optB88-vdW//rev-vdW-DF2 gives the surface reaction C₂H₂_ads → CHC_ads + H_ads on Mo(110) with 10.7 × 10¹⁴ cm⁻² of preadsorbed O (1.12 nm² surface supercell) (remark: not checked against measurements; the layer rearranges into a lower form than its reference; the layer has a lower arrangement that the search missed) a ΔE of reaction with adsorbates at infinite separation of 0.65 eV.

optB88-vdW//rev-vdW-DF2 predicts that the elementary step CH₃C(O)₂CHC(CH₂)O* + * → CH₃C(O)₂CHC(CH)O* + H* on Ru(101̄5) (remark: not checked against measurements) has a ΔE of reaction with adsorbates at infinite separation of 0.48 eV.